{"compound": "Lu–Au pair (neutral atoms, isolated)", "system": "state: lowest found, energy reference: free atoms", "method": "scalar-relativistic MP2", "remark": "not checked against measurements", "E_int at R = 0.45 Å [eV]": 7441.9, "E_int at R = 0.9 Å [eV]": 480.3, "E_int at R = 1 Å [eV]": 288.6, "E_int at R = 1.1 Å [eV]": 177.2, "E_int at R = 1.2 Å [eV]": 110.4, "E_int at R = 1.3 Å [eV]": 69.41}
{"compound": "layered hexagonal phase of GaN containing calcium at 16.7% and germanium at 16.7% of the cation sites, constrained to stay flat", "system": "σ = 0, single SQS configuration, Ga₃₂Ca₈Ge₈N₄₈", "method": "DFT-r2SCAN", "remark": "the same calculation in HSE06 missed its lab check", "calculated electronic band gap (counting any defect levels) [eV]": 1.07}
{"compound": "bare α-Al₂O₃ (0001) substrate", "system": "C atom (bonded to H and 2 C, and to Al of the surface) of intact adsorbed pyrrole, areal coverage of 0.73 per square nanometer", "method": "HSE06 ΔSCF on r2SCAN+rVV10 geometries", "remark": "not checked against measurements", "core-level C 1s binding-energy shift (relative to C bonded to H and 2 C in gaseous pyrrole) [eV]": 0.40}
{"compound": "ordered Hf₀.₅Zr₀.₅O₂", "space_group": "Pc, monoclinic", "system": "complex formed by a F substitutional on O and the H interstitial, polar orthorhombic phase, Hf and Zr in alternate (001) planes, charge -1, spin 1/2, on the O site with 1 Hf and 2 Zr at a mean 2.11 Å, about C1 symmetry, nucleus: O with 2 Hf at 2.04 to 2.08 Å, 1 Zr at 2.17 Å and 1 H at 2.32 Å, 3.38 Å from the atom with the most spin", "method": "DD-PBE0 on HSE06 geometries", "remark": "this charge is never the stable one", "isotropic ¹⁷O hyperfine constant A_iso [MHz]": -12.4, "anisotropic part b of the ¹⁷O hyperfine interaction (A∥ = a_iso + 2b) [MHz]": -4.85, "¹⁷O nuclear quadrupole coupling e²Qq/h [MHz]": 1.94, "Voronoi spin population of the atom [electrons]": 0.049}
{"compound": "Ge2O≡Si• center near the interface of HfO₂/SiO₂ with Si₀.₇₅Ge₀.₂₅(001) coherently strained to Si", "system": "0.4 Å into the Si0.75Ge0.25 from interface 4, the lower (001) face of Si0.75Ge0.25 against SiO2, total charge 0, reaction: among the atoms of Si• + H2S, a step that breaks Hf-S and forms Si-S and Hf-H", "method": "HISS", "remark": "one path at one site in one model; a more direct path may be much lower; not checked against measurements", "forward reaction barrier [eV]": 0.76, "Ea,rev [eV]": 0.21}
{"compound": "N2O adsorbed on fluorinated rutile TiO2(110), with 5.2 terminal F and 5.2 bridging F per nm²", "system": "coverage 0.87 per nm², intact", "method": "r2SCAN+rVV10", "remark": "the surface is metastable, as it has a lower form", "Bader charge on the adsorbate (net, positive for electron loss) [e]": 0.00, "adsorbate-induced shift of the vacuum level [eV]": 0.02}
{"compound": "silicon vacancy on the silicon-terminated (011) face of PdSi in the MnP structure", "system": "most stable bulk-truncated termination", "method": "RPBE", "remark": "the same calculation in r2SCAN missed its lab check on pure metals' adatoms; this ideal face wouldn't be stable in equilibrium", "migration energy barrier transverse to [100] [eV]": 1.08, "Ea of diffusion ⊥ [100], formation energy included, stoichiometric crystal at 300 °C [eV]": 1.30}
{"compound": "methyl-terminated amorphous SiO₂ with residual OH (2.8 Si-CH₃ and 1.4 OH per nm²), a model of SiOCH", "system": "SiH2I2 adsorbed, cell footprint 1.45 nm²", "method": "HSE06-D3(BJ)//r2SCAN+rVV10", "remark": "not checked against measurements; one patch of a glass that a learned potential made; the slab may have a lower form", "molecular E_ads, negative for exothermic adsorption [eV]": -0.85}
{"compound": "dissociative ionization of gaseous AlHI into AlI + H⁺ + 2 e⁻ by electron impact", "method": "r2SCAN-D4//ωB97X-D3(BJ)", "remark": "not checked against measurements", "thermodynamic energy threshold E_thr at 0 K [eV]": 15.41}
{"compound": "rock salt AlN with Sc on 20.8% of the cation sites", "system": "stress-free, one quasi-random Al38Sc10N48 cell", "method": "r2SCAN+rVV10", "a [Å]": 4.148}
{"compound": "InGaZnO₄ (indium gallium zinc oxide)", "space_group": "P2/m, monoclinic", "system": "complex formed by a F substitutional on O and a N substitutional on O, Ga and Zn ordered in rows, charge 0, C1 symmetry, local vibrational mode: the only one", "method": "DFT-r2SCAN", "remark": "its lab check passed, but had no case like this", "isotopic shift in harmonic frequency on replacing the defect's ¹⁴N with ¹⁵N [cm⁻¹]": -19.5}
{"compound": "VN (vanadium mononitride)", "space_group": "P-6m2, hexagonal", "system": "W diffusion via vacancies, on the V sublattice, in a pair with one V vacancy", "method": "PBEsol on r2SCAN geometries", "remark": "the same calculation in r2SCAN missed its lab check", "Q at fixed vacancy concentration [eV]": 3.13}
{"compound": "dissociation of adsorbed AlCl₂ into adsorbed AlCl and Cl on Rh(211)", "method": "harmonic transition-state theory on r2SCAN+rVV10//rev-vdW-DF2", "remark": "the same calculation in rev-vdW-DF2 missed its lab check on barriers; the slab's lower magnetic state isn't used", "log10 kf(200 °C) in s⁻¹": 11.7, "log10 kf(300 °C) in s⁻¹": 11.8, "log10 kf(400 °C) in s⁻¹": 11.9, "log10(k_rev/s⁻¹) at 300 °C, per site at unit coverages": 8.5}
{"compound": "oxygen vacancy in amorphous In–Ga–O (In:Ga = 3:1)", "system": "simulation cell of 180 atoms, sample ID 6, Fermi level at the conduction band bottom, energies vs. ½O₂", "method": "HISS", "remark": "a learned potential made the glass; not checked against measurements", "lowest defect formation energy over all sites, charge state +2 [eV]": 2.35, "lowest defect formation energy over all sites, charge state 0 [eV]": 2.58}
{"compound": "clean TiN(100)", "system": "reaction MoOF4 → MoOF3* + F* at a full inhibitor layer of butanethiol (bound by BuSH → C4H9S* + ½ H2; 5.6 per nm²), A = 1.78 nm², P = 10 Pa", "method": "transition-state theory on rev-vdW-DF2//r2SCAN+rVV10", "remark": "not checked against measurements; from a constrained structure, not a true saddle; its electronic state is in doubt; other bonds change too; the adsorbed precursor is ionized, so this holds only at about one per cell; the inhibitors move aside, over an unknown barrier; the reference layer relaxed to a lower form; the top may be a constrained point on the way into the layer; with estimated vibrations", "Ea(from adsorbed state, 400 °C) in the Arrhenius rate law [eV]": 1.55, "base-10 logarithm of the unimolecular rate constant from the adsorbed state in s⁻¹ at 400 °C": 0.6}
{"compound": "wurtzite GaN co-doped with Li (12.5% of cation sites) and Ti (25% of cation sites)", "system": "zero stress, one Ga₃₀Ti₁₂Li₆N₄₈ special quasirandom structure (SQS), single-domain", "method": "r2SCAN+rVV10", "remark": "not checked against measurements", "e31 [C/m2]": -0.39, "e15 [C/m2]": -0.15, "e31,f [C/m2]": -1.01}
{"compound": "aqueous equilibrium [Ce(H2O)9]⁴⁺ + C4H4O6²⁻ ⇌ [Ce(C4H4O6)(H2O)6]²⁺ + 3 H2O", "system": "ligand, in any protonation state: L-tartrate", "method": "PBE0-D3(BJ)/SMD//B3LYP-D4 with 12 explicit outer waters", "remark": "the same calculation in ωB97M-V/SMD missed its lab check; the method's mean absolute error on like measurements is 2.2 log units", "base-10 logarithm of the binding constant K at 25 °C": 16.3}
{"compound": "gas-phase reaction SnCl3(NMe2) → SnCl3 + NMe2", "method": "a collision-limit estimate on PBE0-D3(BJ)", "remark": "not checked against measurements", "log10 of an upper bound on the high-pressure rate constant in s⁻¹ at 200 °C": -5.6, "log10 of an upper bound on the high-pressure rate constant in s⁻¹ at 300 °C": -1.3, "log10 of an upper bound on the high-pressure rate constant in s⁻¹ at 400 °C": 1.8}
{"compound": "wurtzite GaN doped with 16.7% Sc on the cation sites", "system": "(0001) film, -1% biaxial strain, Ga₄₀Sc₈N₄₈ SQS cell, homogeneous polarization switching via the h-BN-like structure", "method": "DFT (LDA)", "remark": "the same calculation in r2SCAN+rVV10 missed its lab check; real films switch at far lower fields", "homogeneous-switching coercive field from the path's steepest slope, forward [MV/cm]": 39.7, "homogeneous-switching coercive field from the path's steepest slope, backward [MV/cm]": 40.0}
{"compound": "the reaction SiH3I* → SiH2I* + H* on Si-terminated PtSi(011) (axes b < a < c)", "method": "harmonic transition-state theory on RPBE//rev-vdW-DF2", "log10(k_rev/s⁻¹) at 300 °C, per site at unit coverages": -1.6, "common logarithm of the reaction probability per molecule striking the surface from the gas at 300 °C": -7.8}
{"compound": "the gas-phase dissociation SnCl(NMe2)2 → Sn(NMe2)2 + Cl", "method": "ωB97M-V//ωB97X-D3(BJ)", "remark": "not checked against measurements", "D_0 [eV]": 2.27}
{"compound": "gas-phase dissociative ionization e⁻ + MoCl4(NCMe)2 → MoCl3(NCMe)2⁺ + Cl + 2 e⁻", "system": "NCMe: acetonitrile", "method": "ωB97M-V//ωB97X-D3(BJ)", "remark": "not checked against measurements", "thermodynamic energy threshold E_thr at 0 K [eV]": 8.89}
{"compound": "gas-phase dissociative electron attachment e⁻ + GaCl3(SMe2) → GaCl2(SMe2) + Cl⁻", "method": "PBE0-D3(BJ)//ωB97X-D3(BJ)", "remark": "not checked against measurements", "thermodynamic energy threshold E_thr at 0 K [eV]": 0.82}
{"compound": "interstitial H in amorphous In-Ga-Zn-O with an In:Ga:Zn atomic ratio of 2:1:2", "method": "HISS", "remark": "a learned potential made the glass; not checked against measurements", "intersite standard deviation of the (+1/-1) level position (hydride centres only in the -1 state) [eV]": 0.21}
{"compound": "dimerized Si(100) (2×1) with a monolayer of H, one on each dimer atom", "system": "surface Si atom (bonded to H and 2 Si, and to Al of the adsorbate; 0.2 Å above the adsorbate-free surface's top heavy atom) beside reacted AlMe2(OiPr) (inserted into a surface Si-Si bond), areal coverage of 0.85 per square nanometer", "method": "HSE06 ΔSCF on r2SCAN+rVV10 geometries", "remark": "its lab check passed, but had no case like this; other products may be lower", "silicon 2p3/2 ionisation energy referred to the adsorbate-free surface's vacuum level after calibration against a single measured line [eV]": 103.56, "EB(Si 2p3/2) − EB(substrate Si 2p3/2) [eV]": -0.35}
{"compound": "monoclinic zirconium oxide", "space_group": "P2₁/c, monoclinic", "system": "migration of the In interstitial, path: the lowest for long-range travel within one plane, charge +1", "method": "DFT-PBEsol", "remark": "not checked against measurements", "migration energy ΔEm [eV]": 2.04}
{"compound": "ZnO:Nb (P63mc, [Nb] = 2.6×10²¹ cm⁻³, 6.25% of Zn sites)", "system": "periodic charge-neutral doping, pristine r2SCAN lattice constants, SOC not included", "method": "TASK on r2SCAN geometries", "remark": "not checked against measurements", "Fermi energy referenced to the CBM (RBA, dopant-free host, same electron density) [eV]": 1.711, "rigid-band DOS at EF of the host at the same n-type carrier concentration [per eV per cm³]": 3.2e+21}
{"compound": "gas-phase reaction TiCl4 + NH3 → TiCl3(NH2) + HCl", "method": "ωB97M-V//PBE0-D3(BJ)", "remark": "not checked against measurements; the barrier from the reactants' complex may be much higher", "one-step enthalpic barrier at 298 K, measured from the isolated reactants [kJ mol⁻¹]": 80.0, "ΔG‡ (298 K, 1 bar), one step, relative to separated reactants [kJ mol⁻¹]": 119, "ΔG‡ (500 K, 1 bar), one step, relative to separated reactants [kJ mol⁻¹]": 146, "ΔG‡ (700 K, 1 bar), one step, relative to separated reactants [kJ mol⁻¹]": 173}
{"compound": "Co substituting for Si at the coincidence interface of Si-terminated CoSi2(111) with N-terminated wurtzite AlN(000-1)", "system": "9:13 surface-cell coincidence at 13.9° rotation, AlN strained by 0.7% and 0.7%, one antisite atom per 1.10 nm²", "method": "RPBE", "remark": "not checked against measurements; an idealized interface, with no sites tried inside the AlN; the antisite atom relaxes over 1 Å off that site", "solute binding energy at the most stable site relative to a substitutional site in bulk CoSi₂, negative if bound [eV]": -0.88}
{"compound": "diamond (carbon)", "system": "Ni at a substitutional site, charge state +1, 1 unpaired electron", "method": "DFT-r2SCAN", "remark": "rough, as its spin state depends on the k-points; rough, as a distortion around the defect is nearly unstable", "minimum principal value of the onsite force-constant tensor Φii of the nickel atom [eV/Å²]": 29.0, "intermediate principal on-site spring constant k_mid of nickel [eV/Å²]": 29.0, "largest eigenvalue of the on-site force-constant matrix of Ni [eV/Å²]": 41.2}
{"compound": "a-Ga-Zn-O (cation ratio Ga:Zn = 5:1)", "system": "Ga atom (neighbours O at 1.84, 1.86, 1.86 and 1.86 Å; nearest metal Ga at 2.75 Å; 4.21 Å from the defect) at an O vacancy holding one H (charge 0; as H on metal; the missing O was bonded to 3 Ga; nearest metals Ga at 1.6 Å, Ga at 1.7 Å, Ga at 1.9 Å, Zn at 3.2 Å and Ga at 3.3 Å)", "method": "LAK on r2SCAN geometries", "remark": "not checked against measurements; a learned potential made the glass; the isotropic part lacks core polarization; this form is never the stable one in HSE06", "isotropic hyperfine parameter for ⁶⁹Ga [MHz]": 63.4, "smallest-magnitude principal value of the ⁶⁹Ga hyperfine tensor [MHz]": 61.1, "principal value of A(⁶⁹Ga) with the second-largest magnitude [MHz]": 61.2, "largest-magnitude ⁶⁹Ga A-tensor principal component [MHz]": 67.7}
{"compound": "zinc solute at the Σ3[1-10](112) symmetrical tilt grain boundary in body-centered cubic molybdenum", "system": "substitutional at the most compressed Mo site, one solute per 0.73 nm²", "method": "DFT-r2SCAN", "remark": "this method missed its lab check", "energy of the segregated solute minus that of the solute on a substitutional site in bulk Mo [eV]": 0.08}